When rhombohedral Co2 Fe2 Pd1 [R3m, no. 160] is calculated with MACE-MPA-0 (machine-learned potential) (remark: without LO-TO splitting), the highest Γ-point phonon frequency is 229 cm^-1.

We ran PBE on monoclinic Ag1 In1 Sn1 [Cm, no. 8] (biaxial ε∥ = -2%, (010) plane) and found that its DOS within ~0.2 eV of EF is 0.417 states/eV per atom and its mean in-plane stress σ∥ (positive = tensile) is -1.345 GPa.